* silicon, interstitial Mn atom paired with substitutional B, charge +1, spin 5/2, about C3v symmetry, nucleus: Si with 1 B at 2.09 Å and 3 Si at 2.39 Å, 4.3 Å from the atom with the most spin: HSE06 (remark: the isotropic part lacks core polarization) weakest principal silicon-29 hyperfine coupling -5.77 MHz, middle principal silicon-29 HFC value by magnitude -5.77 MHz, ²⁹Si A-tensor eigenvalue of greatest magnitude -7.31 MHz
* 4H-SiC (P63mc), Mn on Si's site, 4H polytype, charge 0, spin 3/2, on the hexagonal site of Si, about C3v symmetry, nucleus: Si with 4 C at 1.88 to 1.89 Å, 3.09 Å from the atom with the most spin, mean of 6 alike: HSE06 (remark: may be spin-contaminated; the isotropic part lacks core polarization) weakest principal silicon-29 hyperfine coupling -9.70 MHz, middle principal silicon-29 HFC value by magnitude -10.0 MHz, ²⁹Si A-tensor eigenvalue of greatest magnitude -12.1 MHz